Calculated properties

crystal	system	functional	remark	result
bare (100) face of TiN	MoCl5 adsorbed on a full inhibitor layer of bis(dimethylamino)dimethylsilane (bound by SiMe2(NMe2)2 → SiC4H12N* + C2H6N*; 1.1 per nm²), less one molecule per cell,, A = 1.78 nm², P = 10 Pa	transition-state theory on optB88-vdW//r²SCAN+rVV10	not checked against measurements; with estimated vibrations	log10 θeq of the intact molecule at 400 °C, neglecting reactions 0.0
methylated amorphous SiO2 with 2.8 Si-CH3/nm² and 1.4 OH/nm² (model of SiOCH)	H2 adsorbed on a full inhibitor layer of pivalic acid (bound by tBuCOOH + OH* → C5H9O2* + H2O; 0.7 per nm²), A = 1.45 nm², P = 10 Pa	transition-state theory on rev-vdW-DF2//r²SCAN+rVV10	r2SCAN+rVV10 missed its lab check on layers' densities and losses; one patch of a glass that a learned potential made; the slab may have a lower form	log10 θeq of the intact molecule at 250 °C, neglecting reactions -6.6
bare Pt(111) slab	bis(cyclopentadienyl)ruthenium adsorbed, A = 1.07 nm², P = 10 Pa	transition-state theory on rev-vdW-DF2//r²SCAN+rVV10	this method missed its lab check on desorption; crowded by its periodic images; its electronic state is in doubt; the adsorbed molecule has a nearly broken bond	log10 θeq of the intact molecule at 250 °C, neglecting reactions 0.0
bare Ru(0001) slab	dicarbonyl(cyclopentadienyl)(ethyl)ruthenium adsorbed on a full inhibitor layer of aniline (bound by aniline → C6H6N* + ½ H2; 1.9 per nm²), A = 1.57 nm², P = 10 Pa	transition-state theory on rev-vdW-DF2//r²SCAN+rVV10	not checked against measurements; with estimated vibrations	log10 θeq of the intact molecule at 250 °C, neglecting reactions -1.2